crystal & symmetry & theory & remark & ΔE$_{f}$ [eV per atom] \\
\hline
In$_{4}$Ga$_{4}$SSe$_{7}$ & P3m1, #156 & MACE-MPA-0 (machine-learned potential) & doubtful: it includes the strain energy of another functional's geometry & -0.53 \\
Na2HgI4 & I-4 & DFT (PBE) & - & -0.97 \\
Cd2GaTaAs4 & Pmm2 & rev-vdW-DF2 & - & 0.01 \\
Os$_{2}$GaP & P2$_{1}$, #4 & MACE-MPA-0 (machine-learned potential) & - & -0.09 \\